Sn4S3Se4Te [P3m1], +1.5% uniaxial strain along [0001] / rev-vdW-DF2 / DOS near E$_{F}$ (about ±0.4 eV) 0.191 states/eV per atom / ΔE vs. the undeformed cell 0.416 meV atom⁻¹ / longitudinal stress in uniaxial tension (+) or compression (−) 0.363 GPa
trigonal SrLa$_{2}$Sn$_{3}$O$_{9}$ [P$\bar{3}$m1] / DFT (PBEsol) / DOS near E$_{F}$ (about ±0.4 eV) 0.443 states/eV per atom
monoclinic Hf$_{3}$NbO$_{8}$ [P2/m] / DFT (PBEsol) (remark: doubtful) / DOS near E$_{F}$ (about ±0.4 eV) 0.262 states/eV per atom
BaHfNi4Al6 [P6/mmm], -2% uniaxial strain along [1-100] / DFT-LDA / DOS near E$_{F}$ (about ±0.4 eV) 0.568 states/eV per atom